Simulation summary

Compound & Symmetry & Functional & Remark & Result \\
\hline
BaSrSn₄ & P2/m, monoclinic & r²SCAN & - & ε′(633 nm) 15; imaginary permittivity ε″ at 633 nm 20 \\
silver triflate & R3̄, rhombohedral & r²SCAN+rVV10 & - & effective mass of holes in the a–b plane 1.9 m₀ \\
tantalum arsenide & P6̄m2, hexagonal & r²SCAN & metallic, and in good metals electrons carry most of the heat & ratio of bulk to shear moduli (K/G) 1.63; longitudinal sound velocity v_L 5.24 km/s; transverse sound velocity 3.05 km/s; mean acoustic wave velocity 3.38 km/s; Debye temperature θ_D 389 K; κ_ph,min 0.94 W/(m K) \\
Nb₄CoPt₃ & Pmm2, orthorhombic & r²SCAN & - & per-atom electron population of the occupied Nb(4d) states 4.3; occupied Nb 4d band center relative to the Fermi level -2.45 eV; per-atom electron population of the occupied Co(3d) states 7.7; occupied Co 3d band center relative to the Fermi level -2.30 eV; per-atom electron population of the occupied Pt(5d) states 8.8; occupied Pt 5d band center relative to the Fermi level -4.19 eV \\
Zr₃Ni₂PdAl₃ & P6̄2m, hexagonal & r²SCAN & - & ħω_p (intraband, unscreened) 2.79 eV; lowest bare plasma energy over all polarisations 1.20 eV; lowest-energy plasmon 16.15 eV; solar energy absorption of an opaque layer 43 %; visible transmittance T_vis at a film thickness of 10 nm 16 %; spectral width of the hyperbolic regime 0.23 eV \\
SrAuGa₄ & Cmcm, orthorhombic & r²SCAN & - & orbital-resolved DOS at E_F for Sr 4d (eV⁻¹ per Sr atom) 0.21; orbital-resolved DOS at E_F for Au 5d (eV⁻¹ per Au atom) 0.066; orbital-resolved DOS at E_F for Ga 4s (eV⁻¹ per Ga atom) 0.064; orbital-resolved DOS at E_F for Ga 4p (eV⁻¹ per Ga atom) 0.21 \\
InGa₂Sn & Pmmn, orthorhombic & r²SCAN & - & ratio of absorption cross-section to particle volume for a small sphere suspended in water at wavelengths of 400 to 700 nm 4.2 μm²/μm³; ratio of absorption cross-section to particle volume for a small sphere suspended in water at wavelengths of 700 to 1350 nm 1.2 μm²/μm³ \\
V₃Fe₄Al & Pmmm, orthorhombic & r²SCAN & - & 450 nm reflectance 50 %; 550 nm reflectance 47 %; 633 nm reflectance 51 %; 650 nm reflectance 52 % \\
Rb₃ScBi₂ & Ibam, orthorhombic & HSE & - & computed min. direct gap 0.91 eV; computed band gap in the presence of spin-orbit coupling 0.73 eV; computed lowest direct energy gap with spin–orbit effects 0.73 eV \\
CuMg₃₀CrO₃₂ & P4/mmm, tetragonal & r²SCAN+U & - & net spin moment 0.0 μB/atom \\
CaGeF₆ & R3̄, rhombohedral & r²SCAN & - & ΔH_f -3.3 eV atom⁻¹ \\
RuRh6Pd & P4/mmm & r²SCAN & - & shear modulus μ 154 GPa; tensile modulus 390 GPa; Poisson coefficient 0.26; ρ_calc 12.4 g cm⁻³; B 275 GPa; universal anisotropy index A^U 0.28 \\